{"compound": "alpha-Al2O3", "space_group": "R-3c", "system": "tantalum substitutional on aluminum (Ta_{Al}), charge +1, spin 1/2, about C1 symmetry, nucleus: Al with 6 O at 1.84 to 1.99 Å, 3.54 Å from the atom with the most spin", "method": "PBEsol on HSE06 geometries", "remark": "the isotropic part lacks core polarization", "isotropic hyperfine parameter a for ²⁷Al [MHz]": 31.3, "axial part b of the aluminum-27 hyperfine interaction (A∥ = A_iso + 2b) [MHz]": 1.84}
{"compound": "wurtzite AlN", "space_group": "P63mc", "system": "Be on Al's site next to Ca on Al's site, charge -1, spin 1/2, about C1 symmetry, nucleus: Al with 4 N at 1.85 to 1.92 Å, 1.92 Å from the atom with the most spin", "method": "PBEsol on HSE06 geometries", "remark": "the isotropic part lacks core polarization", "isotropic hyperfine parameter a for ²⁷Al [MHz]": -17.4, "axial part b of the aluminum-27 hyperfine interaction (A∥ = A_iso + 2b) [MHz]": 0.74}